According to DD-r2SCAN, copper at the indium position in ZB InP (in its lowest form at each charge) has a lowest principal elastic dipole moment at charge 0 (positive sign: defect expands the lattice) of -9.6 eV, an intermediate eigenvalue of the elastic dipole tensor in charge state 0 (positive for lattice expansion) of -9.6 eV and a P_1 in the 0 charge state (elastic dipole principal values ordered P_1 ≥ P_2 ≥ P_3, positive for dilatation of the crystal) of -3.9 eV.

At the HSE06 on r2SCAN+rVV10 geometries level, ZrO2:Gd (Pca2₁, 6.25% cation-site substitution, 1.56% of O sites vacant for charge balance) ((111) film at +2% biaxial strain, one quasi-random Zr30Gd2O63 cell, lowest unconstrained path found for polarization reversal in 32 formula units) (remark: not checked against measurements) shows a switching barrier E_b of 0.5 meV per formula unit.

At the r2SCAN meta-GGA level, the carbon self-interstitial complexed with boron at the silicon position in 4H-SiC (4H polytype, charge 0, Cs symmetry, local vibrational mode: the highest of 5, shared by the defect's B and C) shows an ω_harm of 1390 cm⁻¹, a vibrational frequency in the harmonic approximation with the defect's C labelled as ¹³C rather than ¹²C of 1362 cm⁻¹ and a harmonic LVM frequency for ¹⁰B instead of ¹¹B at the defect B site of 1422 cm⁻¹.

At the a collision-limit estimate on PBE0-D3(BJ) level, the gas-phase reaction Fe(CO)4(NMe3) → Fe(CO)3(NMe3) + CO (remark: not checked against measurements; a ground state's spin is unsure) shows a log10 of the upper limit to the high-pressure-limit rate constant (s⁻¹) at 200 °C of 7.7, a log10 of the upper limit to the high-pressure-limit rate constant (s⁻¹) at 300 °C of 9.8 and a log10 of the upper limit to the high-pressure-limit rate constant (s⁻¹) at 400 °C of 11.2.

At the CCSD(T)//PBE0-D3(BJ) level, the gas-phase reaction Bi(OEt)3 + NH3 → Bi(NH2)(OEt)2 + EtOH (remark: not checked against measurements; the saddle lies below the separated products; the barrier from the reactants' complex may be much higher) shows a one-step activation enthalpy at 298 K relative to the separated reactants of 36.8 kJ/mol.

At the transition-state theory with Eckart tunneling on ωB97M-V//ωB97X-D3(BJ) level, the abstraction reaction Ni(dmap)2(g) + H(g) → Ni(CH3N(CH3)CHCH(CH3)O)(dmap)(g) + H2(g) (dmap: 1-dimethylamino-2-propoxide) (remark: not checked against measurements; spin-contaminated) shows a common logarithm of the limiting high-pressure reaction probability per collision at 100 °C of -5.8, a common logarithm of the limiting high-pressure reaction probability per collision at 200 °C of -5.0, a common logarithm of the limiting high-pressure reaction probability per collision at 300 °C of -4.5 and a common logarithm of the limiting high-pressure reaction probability per collision at 400 °C of -4.1.

According to r2SCAN meta-GGA, an O atom (bonded to 4 In; 2.92 Å from the defect) (the higher in shift of 2 such) at an O vacancy holding two H (charge +2; as one H on metal and a hydroxyl; the missing O was bonded to 3 In; nearest metals In at 1.8 Å, In at 2.2 Å, In at 2.3 Å, In at 3.7 Å and In at 3.7 Å) in amorphous In-Ga oxide (In:Ga = 3:1) (remark: not checked against measurements; a learned potential made the glass; without the cell's charged background, about 0.2 eV higher per unit of positive charge; with the core hole its sign may differ) has an O 1s BE shift (initial state only) vs. mean O BE of the defect-free film of 0.18 eV and an initial-state ΔBE(O 1s) vs. the same atom without the defect of 0.27 eV.

According to harmonic transition-state theory on RPBE//rev-vdW-DF2, the dissociation of adsorbed CH3C(C)CHC(CH3)CHO into adsorbed CH3C(C)CHC(CH3)CO and H on Ru(0001) has a log10 of the forward rate constant in s⁻¹ at 200 °C of 13.0, a log10 of the forward rate constant in s⁻¹ at 300 °C of 13.1, a log10 of the forward rate constant in s⁻¹ at 400 °C of 13.1 and a log₁₀(k_−1/s⁻¹), reverse step, per site with θ = 1 for each reacting adsorbate, T = 300 °C of 5.9.